First-principles data

Q: What does G0W0 with spin-orbit coupling give for CaHBr (P4/nmm)?
A: The theoretical bandgap is 6.6 eV.

Q: What does r²SCAN+rVV10 give for BiCrS3 (R3c)?
A: The theoretical bandgap is 0.4 eV.